With ωB97X-D3(BJ), we obtain for the gas-phase protonolysis TS for SiH3N(CH3)2 + (CH3)3CNH2 → SiH3NHC(CH3)3 + HN(CH3)2 (on the S = 0 spin surface) a magnitude of the imaginary wavenumber of 1314 1/cm and a Hirshfeld charge of the first reactant fragment of -0.01 e.
Calculations on a Mg_{Zn}-N_{O} pair in InGaZnO4 [P2/m] (ordered cation arrangement, at the O site with 2 Ga and 2 Zn nearest neighbours, mean distance 1.99 Å, net magnetization 2 μB in charge state +3 and 1 μB in charge state +2, metastable structure in charge state +3) with HISS (remark: one charge is never the lowest (negative U); the pair isn't bound at some charges; such barriers missed their lab check, and real ones can be far lower) yield a classical barrier to electron trapping by the defect in charge state +3, from configuration-coordinate curves of 0.14 eV, a Marcus electron-capture barrier, q = +3 of 0.17 eV, a hole capture barrier Eb (classical, CCD, initial charge state q = +2) of 0.01 eV and a Marcus barrier for hole capture in charge state +2 of 0.01 eV.
Calculations on gaseous Lu(C12H22NO2)3 (C12H22NO2 has SMILES CCC(C=C([O-])C(C)(C)C)=NCCOC) (from the P21/c structure with 4 formula units per primitive unit cell, hypothetical, modelled on the Er analogue's crystal packing) with rev-vdW-DF2 yield a dipole moment of 3.78 D, a Lu-O bond length (avg.) of 2.237 Å and a Lu-N bond length (avg.) of 2.427 Å.
Calculations on an O atom (bonded to 1 H at 0.99 Å, 1 Al at 1.99 Å, 1 Zn at 2.07 Å and 1 In at 2.39 Å; bonded to the added H; 0.7 Å into the amorphous In3GaZn2O8 from the interface) at an In vacancy with added 2 H (charge +1; 1.5 Å into the amorphous In3GaZn2O8 from the interface) in a stack of a-Al2O3/a-In3GaZn2O8 stack with HSE06 ΔSCF (remark: atoms' shifts narrowly missed their lab check; one small model of the interface; includes a wider rearrangement of the stack) yield an O 1s core-level shift (CLS) referenced to the same atom in the defect-free cell of 1.80 eV.
With PBEsol on r2SCAN geometries, we obtain for the recoil ejection of F from the surface of hydroxylated monoclinic HfO2(001), with 7.6 bridging OH per nm², then modified (OH replaced by F: 0.9 per nm²) (F recoil perpendicular to and away from the surface, site 0.60 Å below the outermost atom, 2 F–Hf surface bonds, cell area 1.06 nm², 0 K) (remark: not checked against measurements) a vertical dissociation energy for removing a neutral fluorine atom at fixed geometry of 7.54 eV.
Calculations on the etch step NF3(g) → F (on 1 Mg) + NF2 (on 3 Mg and 1 O), with the surface's O-Mg and Mg-O parted (NF3 breaking its N-F bond) on clean MgO(100) (1.41 nm² surface cell) with r2SCAN+rVV10 (remark: not checked against measurements) yield a forward barrier from the adsorbed state of 1.01 eV, a TS energy relative to isolated reactants of 0.66 eV, a reverse activation energy of 1.53 eV and an overall reaction barrier, taken as the greatest climb from any state to one after it of 1.01 eV.
Calculations on an O atom (bonded to 3 In and 1 Ga; 2.61 Å from the defect) at an O vacancy holding one H (charge +1; as H on metal; the missing O was bonded to 1 In, 2 Ga and 1 Zn; nearest metals Ga at 1.8 Å, Zn at 1.8 Å, In at 2.2 Å, Ga at 2.9 Å and In at 3.7 Å) in amorphous mixed oxide of indium, gallium and zinc in the atomic proportions 2:1:1 with r²SCAN (remark: such values missed their lab check; a learned potential made the glass; the sign means little, as η is near 1) yield an oxygen-17 quadrupolar coupling C_Q of 1.67 MHz and an electric field gradient asymmetry parameter of 0.90.
With r²SCAN, we obtain for a Ga atom (bonded to 4 O; 3.18 Å from the defect) at an O vacancy holding two H (charge 0; as two H on metals; the missing O was bonded to 3 Ga; nearest metals Ga at 1.9 Å, Ga at 2.0 Å, Ga at 2.1 Å, Ga at 3.7 Å and Ga at 3.9 Å) in amorphous In-Ga oxide (In:Ga = 1:5) (remark: not checked against measurements; a learned potential made the glass; with the core hole its sign may differ) an initial-state Ga 1s core-level binding energy shift relative to the Ga average in the defect-free film of 0.65 eV and a Ga 1s binding energy shift without final-state effects, relative to the same atom in the absence of the defect of 0.09 eV.
Calculations on V_N + Cl near the Si3N4/Si(001) interface (0.1 Å from interface 1 on the Si side) with HISS (remark: one site in one model; the defect moves or rebonds away from this site; includes a wider rearrangement of the stack; not checked against measurements) yield a reaction energy ΔE for passivation with a reservoir of Cl2 molecules (Fermi level in the middle of the silicon band gap, negative when exothermic) of -2.67 eV and an E(products) − E(reactants) for passivation by HCl yielding 1/2 H2, with εF at silicon midgap of -1.65 eV.
Calculations on an Ag_{Zn}-Vac_{Zn} pair in ZnO (charge -2, spin 1/2, about Cs symmetry, nucleus: Zn with 4 O at 1.89 to 1.99 Å, 3.19 Å from the atom with the most spin, mean of 2 alike) with r2SCAN on HSE06 geometries yield a ⁶⁷Zn quadrupolar coupling constant CQ of -11.7 MHz and a ∫(ρ↑ − ρ↓) dV over the atom's Voronoi cell of 0.006 electrons.
With PBEsol, we obtain for Hf at the bcc Mo Σ19 (116)[1-10] symmetric tilt boundary (Γ = 1/0.61 atoms/nm²) (remark: only its sign in r2SCAN was checked against measurements) a Rice-Wang embrittlement energy per solute atom, signed negative for embrittlers and positive for cohesion enhancers, solute at its lowest-energy site on either fracture surface of 0.29 eV.
With a mean-field microkinetic model on rev-vdW-DF2 (worse than guessing on published processes), we obtain for thermal ALD of Pt on Pt(111) from Pt(acac)2, then Si2H6 (doses: 10 Pa for 2 s then 100 Pa for 10 s, with 5 s purges, acac: acetylacetonate) (remark: this model missed its lab check; the model has no sink for the precursor's carbon, so any that stays limits growth; saturation is unsure, as dense layers rebuild the surface; no growth of Pt, with solid SiC favoured; that may be false, as this functional puts deposition too far uphill) a net GPC (Pt, 100 °C) of 0.00 atoms/nm², a net GPC (Pt, 200 °C) of 0.00 atoms/nm², a net GPC (Pt, 300 °C) of 0.0076 atoms/nm² and a net GPC (Pt, 400 °C) of 0.0083 atoms/nm².